Calculated properties

Compound; Symmetry; System; Theory; Result
Ti2AlC; P63/mmc, no. 194; Ag diffusing by the vacancy mechanism, Al-site substitutional–vacancy pair, vacancy also on the Al site; DFT-r2SCAN; "Ag magnetic moment at the saddle point 0.0 μB; relaxation volume ΔV_rel at the transition state 3.6 Å^3; minimum Ag-Ti distance at the transition state 2.87 angstrom; minimum Ag-Al distance at the transition state 2.91 angstrom"
dititanium nitride (Ti2N); P42/mnm, no. 136; Ag_{Ti} center; DFT-r2SCAN; "μ(Ag) 0.0 μB; defect relaxation volume 4.2 Å^3; shortest Ag-N interatomic distance 2.21 angstrom; shortest Ag-Ti interatomic distance 2.86 angstrom"
titanium (Ti); P63/mmc, no. 194; Ag diffusing by the vacancy mechanism, Ti-site substitutional–vacancy pair, vacancy also on the Ti site; DFT-r2SCAN; "Ag magnetic moment in the lowest-energy configuration 0.0 μB; relaxation volume Ω_rel of the lowest-energy state -6.2 Å^3; shortest Ag-Ti distance in the lowest-energy state 2.84 angstrom"